First-principles data

1. a-In–Ga–Zn–O with cation ratio In:Ga:Zn = 1:2:1, O atom (bonded to 1 In, 1 Ga and 1 Zn at 1.85 to 2.09 Å), sample 2, generated by quenching, no defect introduced: LAK on r2SCAN geometries (remark: such values missed their lab check; a learned potential made the glass) electric quadrupole coupling constant C_Q of the O-17 nucleus 4.67 MHz
2. a-In₂O₃, O atom (bonded to 3 In; to 4 In without the defect; 3.58 Å from the defect) at an O vacancy holding one H (charge -1; as H on metal; the missing O was bonded to 3 In; nearest metals In at 1.8 Å, In at 1.9 Å, In at 2.2 Å, In at 3.5 Å and In at 3.5 Å): r²SCAN (remark: such values missed their lab check; a learned potential made the glass; it may ionize in a larger cell; metals trap two of the electrons, and in HSE06 such forms are almost never as stable as charge +1) electric quadrupole coupling constant C_Q of the O-17 nucleus 3.56 MHz, η_Q 0.27
3. a-In–Ga–Zn–O with cation ratio In:Ga:Zn = 3:1:1, O atom (bonded to 2 In and 1 Ga at 1.88 to 2.22 Å), sample 4, generated by quenching, no defect introduced: LAK on r2SCAN geometries (remark: such values missed their lab check; a learned potential made the glass) electric quadrupole coupling constant C_Q of the O-17 nucleus 2.88 MHz
4. a-InGaZnO₄ (cooling rate 3 K/ps), O atom (bonded to 1 In and 2 Ga; to 1 In, 2 Ga and 1 Zn without the defect; 3.01 Å from the defect) at an O vacancy (charge 0; the missing O was bonded to 1 In, 1 Ga and 2 Zn; nearest metals In at 1.5 Å, Ga at 1.8 Å, Zn at 2.2 Å, Zn at 2.7 Å and Ga at 3.5 Å): HSE06 on r2SCAN geometries (remark: such values missed their lab check; a learned potential made the glass; includes a lasting rearrangement of the glass) electric quadrupole coupling constant C_Q of the O-17 nucleus -3.22 MHz
5. a-In–Ga–Zn–O with cation ratio In:Ga:Zn = 1:4:1, O atom (bonded to 1 In and 2 Ga; 2.63 Å from the defect) at an O vacancy holding one H (charge -1; as H on metal; the missing O was bonded to 1 In and 2 Ga; nearest metals Ga at 1.7 Å, In at 1.8 Å, Ga at 2.3 Å, Ga at 3.2 Å and Ga at 3.3 Å): LAK on r2SCAN geometries (remark: such values missed their lab check; a learned potential made the glass; metals trap two of the electrons, and in HSE06 such forms are almost never as stable as charge +1) electric quadrupole coupling constant C_Q of the O-17 nucleus 4.06 MHz
6. a-In–Ga–Zn–O with cation ratio In:Ga:Zn = 3:1:2, O atom (bonded to 3 In and 1 Ga at 1.85 to 2.42 Å), sample 1, generated by quenching, no defect introduced: r2SCAN with semicore states (remark: such values missed their lab check; a learned potential made the glass) electric quadrupole coupling constant C_Q of the O-17 nucleus -3.96 MHz
7. amorphous Ga2O3, O atom (bonded to 3 Ga; 3.87 Å from the defect) at an O vacancy holding one H (charge -1; as H on metal; the missing O was bonded to 3 Ga; nearest metals Ga at 1.5 Å, Ga at 1.7 Å, Ga at 2.2 Å, Ga at 2.9 Å and Ga at 3.4 Å): HSE06 on r2SCAN geometries (remark: such values missed their lab check; a learned potential made the glass; metals trap two of the electrons, and in HSE06 such forms are almost never as stable as charge +1; includes a lasting rearrangement of the glass) electric quadrupole coupling constant C_Q of the O-17 nucleus 5.35 MHz
8. a-In–Ga–Zn–O with cation ratio In:Ga:Zn = 2:2:1, O atom (bonded to 1 In, 2 Ga and 1 Zn; to 2 In and 2 Ga without the defect; 3.42 Å from the defect) at interstitial H (charge +1; as a hydroxyl; nearest metals Zn at 2.4 Å, Zn at 2.6 Å, In at 2.7 Å, In at 2.7 Å and In at 2.8 Å): r²SCAN (remark: such values missed their lab check; a learned potential made the glass) electric quadrupole coupling constant C_Q of the O-17 nucleus 4.37 MHz, η_Q 0.18
9. a-In–Ga–Zn–O with cation ratio In:Ga:Zn = 10:1:1, O atom (bonded to 3 In; 2.90 Å from the defect) at an O vacancy holding one H (charge -1; as H on metal; the missing O was bonded to 3 In; nearest metals Ga at 1.6 Å, In at 2.1 Å, In at 2.1 Å, In at 2.2 Å and In at 3.9 Å): r²SCAN (remark: such values missed their lab check; a learned potential made the glass; it may ionize in a larger cell; metals trap two of the electrons, and in HSE06 such forms are almost never as stable as charge +1) electric quadrupole coupling constant C_Q of the O-17 nucleus 4.34 MHz, η_Q 0.45
10. amorphous indium gallium oxide with an atomic In:Ga ratio of 1:2, O atom (bonded to 1 In and 3 Ga; 3.95 Å from the defect) at interstitial H (charge -1; as a hydroxyl; nearest metals Ga at 2.5 Å, In at 2.6 Å, Ga at 2.7 Å, In at 2.7 Å and In at 3.5 Å): HSE06 on r2SCAN geometries (remark: such values missed their lab check; a learned potential made the glass; metals trap two of the electrons, and in HSE06 such forms are almost never as stable as charge +1; includes a lasting rearrangement of the glass; the sign means little, as η is near 1) electric quadrupole coupling constant C_Q of the O-17 nucleus 1.66 MHz
11. amorphous In-Ga oxide (In:Ga = 1:1), O atom (bonded to 1 In and 3 Ga; 2.70 Å from the defect) at an O vacancy holding one H (charge +1; as H on metal; the missing O was bonded to 3 In and 1 Ga; nearest metals Ga at 1.9 Å, In at 2.2 Å, In at 2.5 Å, In at 2.8 Å and In at 3.2 Å): LAK on r2SCAN geometries (remark: such values missed their lab check; a learned potential made the glass) electric quadrupole coupling constant C_Q of the O-17 nucleus 2.18 MHz
12. amorphous In-Ga-Zn oxide (In:Ga:Zn = 2:1:1), O atom (bonded to 2 In, 1 Ga and 1 Zn at 1.85 to 2.65 Å), defect-free, quenched sample 6: r2SCAN with semicore states (remark: such values missed their lab check; a learned potential made the glass) electric quadrupole coupling constant C_Q of the O-17 nucleus 3.67 MHz
13. a-In–Ga–Zn–O with cation ratio In:Ga:Zn = 5:1:6, O atom (bonded to 1 In, 1 Ga and 2 Zn; 3.29 Å from the defect) at an O vacancy holding one H (charge -1; as H on metal; the missing O was bonded to 1 In, 1 Ga and 2 Zn; nearest metals Zn at 1.9 Å, Ga at 1.9 Å, In at 2.2 Å, Zn at 2.3 Å and Zn at 3.4 Å): r²SCAN (remark: such values missed their lab check; a learned potential made the glass; it may ionize in a larger cell; metals trap two of the electrons, and in HSE06 such forms are almost never as stable as charge +1; the sign means little, as η is near 1) electric quadrupole coupling constant C_Q of the O-17 nucleus -3.04 MHz, η_Q 0.99
14. amorphous In-Ga-Zn oxide (In:Ga:Zn = 1:3:2), O atom (bonded to 1 Ga and 2 Zn; 2.76 Å from the defect) at an O vacancy (charge +2; the missing O was bonded to 1 In, 1 Ga and 1 Zn; nearest metals Zn at 2.4 Å, In at 2.9 Å, Ga at 3.2 Å, Ga at 3.3 Å and Ga at 3.4 Å): r²SCAN (remark: such values missed their lab check; a learned potential made the glass) electric quadrupole coupling constant C_Q of the O-17 nucleus -4.86 MHz, η_Q 0.68
15. a-In–Ga–Zn–O with cation ratio In:Ga:Zn = 1:3:6, O atom (bonded to 1 In, 1 Ga and 1 Zn; 2.72 Å from the defect) at an O vacancy holding two H (charge 0; as two H on metals; the missing O was bonded to 1 In, 1 Ga and 1 Zn; nearest metals Ga at 2.2 Å, Zn at 2.2 Å, In at 2.3 Å, Zn at 3.3 Å and Zn at 3.5 Å): HSE06 on r2SCAN geometries (remark: such values missed their lab check; a learned potential made the glass) electric quadrupole coupling constant C_Q of the O-17 nucleus 4.22 MHz
16. a-In–Ga–Zn–O with cation ratio In:Ga:Zn = 3:2:1, O atom (bonded to 1 In and 2 Ga; 2.73 Å from the defect) at interstitial H (charge +1; as a hydroxyl; nearest metals In at 2.5 Å, In at 2.7 Å, In at 2.7 Å, In at 2.9 Å and Ga at 2.9 Å): HSE06 on r2SCAN geometries (remark: such values missed their lab check; a learned potential made the glass) electric quadrupole coupling constant C_Q of the O-17 nucleus 5.51 MHz